Computed values

- isolated neutral Kr–Nb atom pair, lowest electronic state found, relative to the separate atoms: scalar-relativistic ωB97M-V (remark: not checked against measurements) interatomic potential at 2.2 Å 1.597 eV, interatomic potential at 2.4 Å 0.575 eV, interatomic potential at 2.6 Å 0.173 eV, interatomic potential at 2.8 Å 0.039 eV
- alpha-quartz SiO2 (space group P3221), Al on Si's site next to As on Si's site, charge 0: r2SCAN QTAIM charge of a single O atom 2.9 Å away from the defect centre -1.35 e, QTAIM charge of a single O atom 3.2 Å away from the defect centre -1.61 e, QTAIM charge of a single Si atom 3.4 Å away from the defect centre 3.22 e, QTAIM charge of a single Si atom 3.5 Å away from the defect centre 3.23 e, QTAIM charge of a single Si atom 3.8 Å away from the defect centre 3.22 e, QTAIM charge of a single Si atom 3.9 Å away from the defect centre 3.23 e
- the reaction CH3CH2CH2C* → CH2CH2CH2C* + H* on Ir(211): RPBE//rev-vdW-DF2 activation energy from the adsorbed reactant 0.47 eV
- bcc W(110) with one adsorbed Si atom per cell, 114 Å² surface cell: PBEsol + Boltzmann transport (remark: the same calculation in r2SCAN missed its lab check) diffuse scattering fraction 1 - p (0 for specular scattering) 0.305, excess resistivity × film thickness per surface, thick-film limit, mean over current directions 4.09 μΩ cm nm, surface-scattering contribution to the resistivity–thickness product per surface, thick-film limit, current along [001] 5.06 μΩ cm nm, surface-scattering contribution to the resistivity–thickness product per surface, thick-film limit, current along [1-10] 3.12 μΩ cm nm, effective diffuse-scattering area per defect 27.8 Å², increase in ρt over the clean surface, normalized to 1 defect per nm² 3.74 μΩ cm nm
- amorphous In-Ga-Zn oxide (In:Ga:Zn = 2:1:3), O atom (bonded to 1 In, 1 Ga and 1 Zn; 3.81 Å from the defect) at an O vacancy (charge +2; the missing O was bonded to 1 In and 2 Zn; nearest metals Zn at 2.2 Å, Zn at 2.3 Å, In at 2.4 Å, Zn at 3.1 Å and In at 3.1 Å): r2SCAN (remark: not checked against measurements; a learned potential made the glass; without the cell's charged background, about 0.2 eV higher per unit of positive charge; with the core hole its sign may differ) O 1s binding energy shift in the initial-state approximation, relative to the O mean in the pristine film -0.59 eV, O 1s binding energy shift in the initial-state approximation, relative to the same atom without the defect -0.36 eV
- Ru-doped Σ3 (111)[1-10] coherent twin grain boundary of fcc Cu, substituting for Cu, 6.02 solute atoms per nm²: r2SCAN (remark: the solute's site lies off the boundary plane) d_min(Ru-Cu) 2.53 Å, Q_Bader of solute Ru -0.24 e, increase in normal expansion over the pure, solute-free grain boundary 0.13 Å
- InGaZnO4 in the amorphous phase, O atom (bonded to 1 Ga and 2 Zn; 3.82 Å from the defect) at interstitial H (charge +1; as a hydroxyl; nearest metals Ga at 2.3 Å, In at 2.7 Å, In at 2.8 Å, Ga at 2.8 Å and In at 3.0 Å): LAK on r2SCAN geometries (remark: such values missed their lab check; a learned potential made the glass) ¹⁷O C_Q 4.44 MHz
- OH/H-terminated Si(100)-(2×1) (one of each per dimer, all OH on the same side of the dimer row), band of the antisymmetric C-H stretch of CH2 bonded to C and N (the lower in wavenumber of 2 such; one mode per cell) at the reacting site after the step O-H* + Hf(NEtMe)4 → O-Hf(NEtMe)3* + HNEtMe, 1.2 nm² cell: PBEsol (remark: the product may have lower forms) average interatomic distance in the bonds that stretch 1.115 Å
- XeF2 on free-standing monolayer MoS2 with 1/16 of the top-layer S atoms removed, coverage 0.72 per nm², reacted: split into Xe (unbound), F (on S) and F (on Mo), 2 Xe-F bonds opened: r2SCAN+rVV10 (remark: not checked against measurements; other products may be lower) reaction energy for chemisorption from the gas, with reaction at the surface (negative = exothermic) -3.56 eV
- N-doped Ge (Fd-3m, 3.4×10²⁰ cm⁻³, 0.781 at.% substitutional N), periodic array of neutral dopants, at the undoped r2SCAN lattice, no spin-orbit coupling, conduction band edge taken at L: TASK on r2SCAN geometries (remark: not checked against measurements; one dopant per cell can't show mixed charge states) host-band free-carrier density normalised to the dopant density 0.00
- reaction Ni(CH3N(CH3)CH2CHN(CH3)CH3)Cl2* → NiCl2* + CH3N(CH3)CH2CHN(CH3)CH3* on Ni-terminated δ-Ni2Si(100) (axes b < a < c): harmonic transition-state theory on rev-vdW-DF2 (remark: this method missed its lab check on barriers; the barrier may be far too high, as the path may not begin at the reactant's lowest pose) log₁₀ of the forward rate constant kf (s⁻¹) at 200 °C 6.8, log₁₀ of the forward rate constant kf (s⁻¹) at 300 °C 7.8, log₁₀ of the forward rate constant kf (s⁻¹) at 400 °C 8.5, log10 of the reverse rate coefficient in s⁻¹ per surface site at 300 °C, for unit coverages of the reacting species 4.1
- dissociation of gaseous BCl2(PH3) into BCl2 and PH3: CCSD(T)//ωB97X-D3(BJ) (remark: not checked against measurements) bond dissociation energy at 0 K 0.80 eV
- isolated neutral Ar–Mn atom pair, lowest electronic state found, relative to the separate atoms: scalar-relativistic PBE0 (remark: not checked against measurements) interatomic potential at 1.8 Å 3.958 eV, interatomic potential at 2 Å 2.152 eV, interatomic potential at 2.2 Å 1.278 eV, interatomic potential at 2.4 Å 0.802 eV, interatomic potential at 2.6 Å 0.511 eV, interatomic potential at 2.8 Å 0.322 eV
- AlN(10-10) surface without adsorbates, reaction Be (adatom) + Al (top layer) → Be (top layer) + Al (adatom) (an adatom's exchange into the top layer), 1.23 nm² cell: transition-state theory on ωB97M-V//r2SCAN+rVV10 (remark: not checked against measurements) log10 of the rate constant in s⁻¹ at 1100 °C 8.8, log10 of the rate constant in s⁻¹ at 1350 °C 9.5, log10 of the rate constant in s⁻¹ at 1600 °C 10.0
- β-Si3N4(0001) with surface group densities of 6.0 nm⁻² (OH) and 6.0 nm⁻² (NH), reaction O-H* + RuCpEt(CO)2 → O-RuEt(CO)2* + CpH (RuCpEt(CO)2 = dicarbonyl(cyclopentadienyl)(ethyl)ruthenium), 1.50 nm² cell, gas at 10 Pa: transition-state theory on rev-vdW-DF2//r2SCAN+rVV10 (remark: this method missed its lab check on sticking probabilities; the slab has a lower form; with estimated vibrations) base-10 logarithm of the unimolecular rate constant from the adsorbed state in s⁻¹ at 250 °C -2.2
- amorphous In-Ga oxide (In:Ga = 3:1), In atom (bonded to 6 O; 3.02 Å from the defect) at interstitial H (charge -1; as H on metal; nearest metals Ga at 1.5 Å, Ga at 3.0 Å, In at 3.0 Å, Ga at 3.1 Å and Ga at 3.2 Å): LAK on r2SCAN geometries (remark: such values missed their lab check, which had only other elements; a learned potential made the glass; usually not the lowest form at this charge) indium-115 quadrupolar coupling C_Q -213 MHz
- In-Ga-Zn oxide (amorphous, 2:1:2 metal atomic ratio), In atom (neighbours O at 2.16, 2.18, 2.18, 2.18 and 2.22 Å; nearest metal Zn at 3.05 Å; 1.96 Å from the defect) with the most spin in its sphere at an O vacancy (charge +1; the missing O was bonded to 2 In and 1 Zn; nearest metals In at 2.0 Å, In at 2.1 Å, Zn at 2.3 Å, Zn at 2.9 Å and Ga at 3.6 Å): HSE06 on r2SCAN geometries (remark: a learned potential made the glass; it may ionize in a larger cell; this form is never the stable one in HSE06) s-orbital spin population in the atom's PAW sphere 0.071 electrons, spin-up minus spin-down p occupancy of the atom's PAW sphere 0.045 electrons, nd↑ − nd↓ in the atom's PAW sphere 0.008 electrons
- cubic Sc2O3 (space group Ia-3, no. 206), interstitial zinc (Zn_i), with the pure elements as reservoirs: rev-vdW-DF2 with HSE06 band edges (remark: a lower state may be missing; not checked against measurements) formation energy with the Fermi level at midgap 2.56 eV, most stable charge state with the Fermi level at midgap 2 e
- gaseous Mg(NEtMe)(OH)⁺, doublet, cation of: (ethylmethylamido)(hydroxo)magnesium: ωB97X-D3(BJ) zero-point energy 3.307 eV
- TiSi (space group Pnma, no. 62), interstitial fluorine (F_i), most stable site, F next to 4 Ti and 4 Si, F taken from HF with release of H2: RPBE on rescaled r2SCAN geometries (remark: not checked against measurements) E_sol (no ZPE) 2.63 eV, dissolution energy with r2SCAN zero-point correction 2.59 eV
- monoclinic HfO2, yttrium substitutional on hafnium (YHf), charge -1, no free-carrier scattering, 1e20 defects/cm³: PBEsol (partly with r2SCAN force constants) + T-matrix and Boltzmann transport (remark: the same calculation in r2SCAN missed its lab check on dopants that give free carriers; the host's anharmonic force constants fit less well than usual) avg. phonon-defect scattering rate (ΔM only, f = 1.5 THz) 0.30 ns⁻¹, avg. phonon-defect scattering rate (ΔM only, f = 2 THz) 1.0 ns⁻¹, avg. phonon-defect scattering rate (ΔM only, f = 3 THz) 6.5 ns⁻¹, avg. phonon-defect scattering rate (ΔM only, f = 4 THz) 26 ns⁻¹, avg. phonon-defect scattering rate (ΔM only, f = 6 THz) 41 ns⁻¹, avg. phonon-defect scattering rate (ΔM only, f = 8 THz) 47 ns⁻¹
- the gas-phase dissociation V(O)Me⁺ → VMe⁺ + O: ωB97M-V//ωB97X-D3(BJ) (remark: not checked against measurements; unsure, as CCSD(T) disagrees; a structure keeps a stray imaginary mode) D(0 K) 5.11 eV
- SiH3SiH2SiH2* → SiH3SiH2* + SiH2* on Ru/Si-terminated RuSi(110) with the CsCl structure: harmonic transition-state theory on RPBE//rev-vdW-DF2 (remark: a bond is so stretched that an adsorbate may be little more than its pieces; the barrier may be too low, as DFT didn't follow the whole path) log10 of the reverse rate coefficient in s⁻¹ per surface site at 300 °C, for unit coverages of the reacting species 6.3
- reactant complex (RC) of MoO2Br2(g) + cyclo[OSiH2OSiH2OSiH2OSiH2](g) → MoO2(OSiH2OSiH2OSiH2OSiH2Br)Br(g), singlet; second reactant: a molecular model of a siloxane ring of four Si; surface modeled: silica: r2SCAN-D4//ωB97X-D3(BJ) (remark: not checked against measurements) ΔH_298 with respect to the isolated reactants -25.7 kJ mol⁻¹